* wurtzite AlN, substitutional As impurity at the Al site, overall spin moment 1 μB when the defect charge is +1, 0 μB when it is 0: HISS (remark: one charge is never the lowest (negative U); one vibration describes it poorly; such values missed their lab check) Huang Rhys factor (charge +1, from the geometry of charge 0) 28, effective phonon energy (charge +1, along the +1/0 configuration coordinate) 51 meV, Huang Rhys factor (charge 0, from the geometry of charge +1) 29, effective phonon energy (charge 0, along the +1/0 configuration coordinate) 52 meV, emission width at 0 K (electron capture at charge +1) 0.38 eV, emission width at 0 K (hole capture at charge 0) 0.53 eV
* Si-Si bond oxidation intermediate of Si(OH)3-SiH2SiH3 (cluster model of Si) with HO2⁻ in aqueous solution, 3 further explicit waters, etchant at 1 mol/L, multistep oxidation; at this point: adduct: B3LYP-D4/C-PCM Si-Si distance (bond to the leaving group) 2.380 Å
* amorphous oxide with a metal composition of In:Ga:Zn = 10:1:1, random O atom, in the absence of defects: r2SCAN with a full core hole (remark: such values missed their lab check; a learned potential made the glass) centroid of the O K-edge absorption (over 528 to 548 eV, with 1 eV broadening, calibrated to ZnO's measured peak, mean over the 6 sites where it's bonded to 3 In and 1 Zn) 538.29 eV, centroid of the O K-edge absorption (over 528 to 548 eV, with 1 eV broadening, calibrated to ZnO's measured peak, mean over the 19 sites where it's bonded to 4 In) 538.22 eV
* transition state of phosphorus in-diffusion at the (111) surface of molybdenum, phosphorus at 1.9 atoms/nm², between the lowest-energy surface site and the lowest-energy site 2.15–4.3 Å deep: rev-vdW-DF2 (remark: run without spin, though it may be magnetic; the saddle leads to a state with a displaced host atom) vibrational frequency of P in the fixed host (lower of two modes across the path) 398 cm⁻¹, vibrational frequency of P in the fixed host (higher of two modes across the path) 442 cm⁻¹
* gas-phase dissociative ionization e⁻ + MnCp(CO)2(OH2) → MnCp(CO)(OH2)⁺ + CO + 2 e⁻: ωB97M-V//ωB97X-D3(BJ) (remark: not checked against measurements) thermochemical threshold energy at 0 K 6.60 eV
* alpha-Al2O3 [R-3c, No. 167], substitutional Zr impurity at the Al site complexed with a substitutional Si impurity at the Al site, charge -1, spin 1/2, about C1 symmetry, nucleus: Al with 6 O at 1.71 to 2.15 Å, 3.38 Å from the atom with the most spin: hybrid DFT (HSE06) (remark: this charge is never the stable one) quadrupole coupling eQVzz/h of ²⁷Al -12.2 MHz, field-gradient asymmetry η 0.43, net spin on the atom (in its Voronoi cell) 0.004 electrons, net s spin on the atom (in its PAW sphere) 0.002 electrons, net p spin on the atom (in its PAW sphere) 0.001 electrons, net d spin on the atom (in its PAW sphere) 0.001 electrons
* MoO2Cl2 adsorbed on Si-terminated tetragonal MoSi2(112) precovered with 4.8 Cl per nm², 1.24 nm² cell: RPBE//rev-vdW-DF2 (remark: the same calculation in rev-vdW-DF2 missed its lab check on clean surfaces; the surface itself rearranges; the layer rearranges into a higher form than its reference, and a lower one may exist) adsorption energy (negative if bound) 0.27 eV
* slab of W(110) with preadsorbed O (0.50 ML, 2×1 pattern, threefold hollow positions) and 7.1 F atoms subsequently adsorbed per nm², reaction 1/2 F2(g) → F(surface), cell area 1.13 nm²: RPBE//r2SCAN+rVV10 (remark: r2SCAN+rVV10 missed its lab check; a rebuilt layer, which a real surface needn't reach) mean reaction energy (from zero up to this coverage) -3.20 eV, mean reaction energy (from 3.5 per nm² up to this coverage) -3.07 eV
* H2O adsorbed on Ir(211) precovered with 1.6 acac per nm², 1.82 nm² cell, acac: acetylacetonate: rev-vdW-DF2 (remark: this method missed its lab check on clean surfaces; the layer rearranges into a lower form than its reference; the search may have missed a lower arrangement of the layer; the clean surface's cell may differ in width) change in adsorption energy from the clean surface (positive if weaker) -0.10 eV
* surface-hydroxylated m-HfO2(-111) (2.3 OH_t and 2.3 OH_br per nm²), C atom (in C3H9Si; bonded to 3 H and Si; one of 3 alike) of reacted SiMe3F (split into C3H9Si (on O) and F (on Hf)), adsorbed at a surface density of 0.76 × 10¹⁴ per cm²: HSE06 ΔSCF on r2SCAN+rVV10 geometries (remark: not checked against measurements; other products may be lower) core-level C 1s binding-energy shift (relative to C bonded to 3 H and Si in gaseous SiMe3F) -0.31 eV
* atomic H adsorbate on the Cu(100) slab, most favorable site of the most weakly adsorbed atom at a surface coverage of 10.2 H atoms per nm² (6 per supercell), the rest left on the surface: rev-vdW-DF2 (remark: metastable, as a structure with another adatom moved lies lower) largest displacement of a host atom (in the cell, from all its H atoms together) 0.10 Å, strain energy of the host lattice (in the cell, from all its H atoms together) 0.17 eV
* Si(100)(2×1) with two Br atoms per dimer (one on each Si), etch step (*Si)2(*SiBr)SiBr + H2O(g) + H2O(g) → (*Si)2(*SiBr)Si(OH) + HBr(g) + H2O(g) (H2O replacing Br, with a second H2O as the proton's relay), in-plane cell area of 1.18 nm²: HSE06-D3(BJ)//r2SCAN+rVV10 with a ωB97M-V cluster correction (remark: r2SCAN+rVV10 missed its lab check on barriers) activation barrier (from the adsorbed state) 0.72 eV, transition-state energy (relative to the separated reactants) 0.19 eV, reverse barrier (from the adsorbed products) 0.60 eV, overall barrier (largest rise from any state to a later one, desorption included) 0.76 eV
* amorphous gallium-zinc oxide (1:1 Ga:Zn), O atom (bonded to 1 Ga and 2 Zn; 3.87 Å from the defect) at an O vacancy holding two H (charge +2; as one H on metal and a hydroxyl; the missing O was bonded to 1 Ga and 2 Zn; nearest metals Ga at 1.7 Å, Zn at 2.1 Å, Zn at 2.1 Å, Zn at 2.9 Å and Zn at 3.8 Å): DFT (r2SCAN) (remark: such values missed their lab check; a learned potential made the glass) quadrupole coupling C_Q of ¹⁷O 5.19 MHz, field-gradient asymmetry η 0.34
* CuAu-I ordered InGaAs2 [P-4m2], Ag on Ga's site, net spin 0 μB at charge 0 and 1 μB at charge -1: DD-r2SCAN (remark: the spin is unsure) mass-weighted displacement ΔQ between the charge states (0/-1) 1.30 amu^½ Å, largest displacement of an atom between the charge states (0/-1) 0.04 Å
* rutile TiO2 [P42/mnm], Tc on Ti's site, net spin 2 μB at charge +1 and 3 μB at charge 0: DD-r2SCAN + one-dimensional multiphonon theory with HSE06 coupling (remark: depends on the cell's size; the host also self-traps holes; from an extrapolated curve; depends on where the coupling is taken; such values missed their lab check badly, and real capture can be far faster) direct multiphonon capture cross-section at 300 K (hole capture at charge 0) 1.4e-19 cm²
* surface reaction SiH2Cl2* → SiHCl2* + H* on the silicon-terminated (111) face of C54-phase TiSi2 at an initial CH3CH(CH3)O coverage of 4.4 per nm², A = 1.36 nm²: rev-vdW-DF2 (remark: not checked against measurements; the surface itself rearranges; the layer rearranges into a lower form than its reference; an adsorbed state may be short-lived; the layer rearranges into a higher form than its reference, and a lower one may exist; the layer has a lower arrangement that the search missed; the search may have missed a lower arrangement of the layer) reaction energy (each species adsorbed separately) 0.44 eV
* amorphous indium-gallium oxide (3:1 In:Ga), In atom (with a share of the trapped electrons; neighbours O at 2.11, 2.11, 2.26 and 2.42 Å; nearest metal Ga at 2.74 Å; 1.66 Å from the defect) at an O vacancy with one H 3.6 Å away (charge -1; as H on metal; the missing O was bonded to 3 In and 1 Ga; the metals nearest to the vacant site are Ga at 1.3 Å, In at 1.7 Å, In at 2.6 Å, In at 2.6 Å and In at 3.7 Å): HSE06 ΔSCF on r2SCAN geometries (remark: not checked against measurements; a learned potential made the glass; metals trap two of the electrons, and in HSE06 such forms are almost never as stable as charge +1; without the cell's charged background, about 0.2 eV higher per unit of positive charge) core-level In 3d binding-energy shift (relative to its element's mean in the defect-free film) -0.70 eV
* quartz-type GeO2, substitutional Y impurity at the Ge site complexed with a substitutional Si impurity at the Ge site, charge -1, C1 symmetry, local vibrational mode: the highest of 7, mainly a stretch of O-Si: DFT (r2SCAN) (remark: its lab check passed, but had no case like this; the structure may be metastable in r2SCAN) isotope shift of the harmonic wavenumber (³⁰Si in place of ²⁸Si at the defect's Si) -12.1 cm-1, isotope shift of the harmonic wavenumber (¹⁸O in place of ¹⁶O at an O 1.58 Å from the defect's Si) -27.7 cm-1
* m-ZrO2, substitutional Ca impurity at the Zr site complexed with a substitutional Al impurity at the Zr site, charge -3, atom: O with 1 Al at 1.83 Å, 1 Zr at 2.02 Å and 1 Ca at 2.33 Å, 1.8 Å from the defect: PBEsol ΔSCF on r2SCAN geometries (remark: such values missed their lab check) core-level O 1s binding-energy shift (relative to the same site in the perfect crystal) -1.19 eV, core-level O 1s binding-energy shift (relative to the mean over O's sites in the perfect crystal) -1.42 eV
* polar Pca2₁ HfO2 containing La on 6.25% of cation sites together with compensating O-site vacancies on 1.56% of O sites, (111)-oriented film at -1% epitaxial strain, biaxial, one Hf30La2O63 special quasirandom structure, uniform switching through the Pbcm phase, oxygen ions passing through the cation planes: DFT (r2SCAN) (remark: not checked against measurements) switching barrier 159.8 meV per formula unit, energy of the reversed state relative to the start, with the dopants left in place 9.3 meV per formula unit, spontaneous polarization (half the charge switched along c) 66.7 μC/cm²
* the gas-phase dissociative ionization e⁻ + Ta(SiH3)Cl4 → TaCl4 + SiH3⁺ + 2 e⁻: CCSD(T)//ωB97X-D3(BJ) (remark: not checked against measurements) thermochemical threshold energy at 0 K 10.01 eV
* elementary step SiH3Cl* → SiH2Cl* + H* on the Co/Si-terminated CoSi(100) surface precovered by 3.2 Me-amd nm⁻², 1.56 nm² cell, Me-amd: N,N'-dimethylacetamidinate: rev-vdW-DF2 (remark: this method missed its lab check on clean surfaces' barriers; the surface itself rearranges; the layer rearranges into a higher form than its reference, and a lower one may exist; it may split as it lands; the layer has a lower arrangement that the search missed) activation barrier from the adsorbed reactant 0.19 eV
* extra Rh atom in amorphous phosphosilicate with eight Si per P, q = +2, ensemble mean over amorphous models, lowest-energy site in each: DFT (r2SCAN) (remark: the glass is a bond-switching model) Bader charge of Rh 1.20 e, net spin moment 1.7 μB
* cubic C [Fd-3m, No. 227], Se substitutional, overall spin moment 1 μB when the defect charge is +1, 0 μB when it is 0: HISS (remark: such values missed their lab check) relaxation energy (charge +1, from the geometry of charge 0) 0.46 eV, Huang Rhys factor (charge +1, from the geometry of charge 0) 9.1, effective phonon energy (charge +1, along the +1/0 configuration coordinate) 50 meV, relaxation energy (charge 0, from the geometry of charge +1) 0.46 eV, Huang Rhys factor (charge 0, from the geometry of charge +1) 8.4, effective phonon energy (charge 0, along the +1/0 configuration coordinate) 54 meV